First-principles data

MgYAuSn (space group F-43m) / GGA-PBE / enthalpy of formation: -0.60 eV/atom